Crystal, Case, Functional, Remark, Si substitution energy referenced to α-cristobalite (taken up) and monoclinic HfO2 (given off) [eV per Si], Absolute value of the change in the vacuum potential jump on dopant incorporation [eV]
unsupported (-111) nanosheet comprising 6 cationic layers of m-HfO2 (P21/c), "2×1 cell, bare, doped with 1 Si for Hf per 87 Å² cell, dopants in the middle layers", r²SCAN on r²SCAN+rVV10 geometries, not checked against measurements, 2.350, 0.24